Co2Ir (#63) by r2SCAN meta-GGA => interband imaginary permittivity ε″ at 0.5 eV 57, interband imaginary permittivity ε″ at 0.75 eV 45, interband imaginary permittivity ε″ at 1 eV 42, interband imaginary permittivity ε″ at 1.25 eV 41, interband imaginary permittivity ε″ at 1.5 eV 49, interband imaginary permittivity ε″ at 2 eV 40